Calculated properties

PET-OMAD-S (machine-learned potential) gives the (100) face of ordered Mg$_{0.5}$Zn$_{0.5}$Te (Pna2$_1$) (11.4 Å film) a surface energy of 0.28 J/m².

HISS predicts that the (11-20) surface of KIrF6 (R-3m) (7.6 Å film) (remark: doubtful: it includes the strain energy of another functional's geometry) has a surface energy of 0.06 J/m².

r2SCAN+D3(BJ)+SOC predicts that the (11$\bar{2}$0) face of Ca$_4$Ag$_2$ZnGa (R$\bar{3}$m) (12.8 Å film) (remark: doubtful: it includes the strain energy of another functional's geometry) has a surface energy of 0.89 J/m².

DFT (r2SCAN) gives the (110) face of YSc$_4$ (I4/m) (5.2 Å film) a surface energy of 1.32 J/m².

DFT-PBEsol predicts that the (100) face of VHfTaO$_6$ (P4$_2$nm) (4.7 Å film) has a surface energy of 1.22 J/m².

hybrid DFT (HSE06) gives the (0001) surface of RhPd (P-3m1) (8.9 Å film) (remark: doubtful: it includes the strain energy of another functional's geometry) a surface energy of 1.09 J/m².

MS-B86bl gives the (0001) face of Sc$_4$Pd$_2$Al (R$\bar{3}$m) (22.0 Å film) (remark: doubtful: the cell isn't fully relaxed) a surface energy of 0.93 J/m².

DFT (r2SCAN) predicts that the (110) face of NbMoPt$_4$ (Pmmm) (9.1 Å film) has a surface energy of 2.07 J/m².